Calculations on K2Zn3H8 (space group P21/c) with DFT-r2SCAN yield a density of 2.37 g/cm^3, an E_compound − E_competing phases of 14 meV atom⁻¹ and an energy of cohesion of 2.08 eV per atom.
With DFT-r2SCAN, we obtain for BaTh₁₀MgP₁₂ (space group No. 194) a density of 7.73 g/cm^3, an E_compound − E_competing phases of 27 meV atom⁻¹, an energy of cohesion of 5.95 eV per atom and a D(EF) of 0.44 per eV per atom.
With DFT-r2SCAN, we obtain for La₂Rh₂In (space group No. 127) a density of 8.50 g/cm^3, an E_compound − E_competing phases of 37 meV atom⁻¹, an energy of cohesion of 5.01 eV per atom and a D(EF) of 0.56 per eV per atom.
With DFT-r2SCAN, we obtain for K₃BiSe₄ (space group No. 62) a density of 3.77 g/cm^3, an E_compound − E_competing phases of 105 meV atom⁻¹ and an energy of cohesion of 2.79 eV per atom.
Calculations on AsON (space group Pmn21) with r2SCAN+rVV10 yield a density of 5.64 g/cm^3, an E_compound − E_competing phases of 494 meV atom⁻¹ and an energy of cohesion of 3.81 eV per atom.
Calculations on Cs₈PbSn₃Te₁₂ (space group No. 1) with HSE06+D3 yield a density of 5.02 g/cm^3 and an E_compound − E_competing phases of 65 meV atom⁻¹.
Calculations on NbSbO₅ (space group No. 14) with DFT-PBEsol yield a density of 5.88 g/cm^3 and an E_compound − E_competing phases of -22 meV atom⁻¹.
With r2SCAN+rVV10, we obtain for Al2Te2Se (space group Cc) a density of 4.40 g/cm^3, an E_compound − E_competing phases of 27 meV atom⁻¹ and an energy of cohesion of 3.69 eV per atom.
Calculations on K₄NiPtC₄ (space group No. 164) with r2SCAN+rVV10 yield a density of 3.38 g/cm^3, an E_compound − E_competing phases of 51 meV atom⁻¹ and an energy of cohesion of 4.59 eV per atom.
Calculations on Co8Ga7Ge5 (space group P3m1) with DFT-r2SCAN yield a density of 8.28 g/cm^3 and an E_compound − E_competing phases of 25 meV atom⁻¹.
With DFT-r2SCAN, we obtain for Cu₂Cd₅InS₈ (space group No. 111) a density of 4.74 g/cm^3, an E_compound − E_competing phases of 44 meV atom⁻¹, an energy of cohesion of 3.11 eV per atom and a D(EF) of 0.39 per eV per atom.
With r2SCAN+rVV10, we obtain for PdSn3O8 (space group Cmmm) a density of 7.01 g/cm^3, an E_compound − E_competing phases of 25 meV atom⁻¹ and an energy of cohesion of 4.70 eV per atom.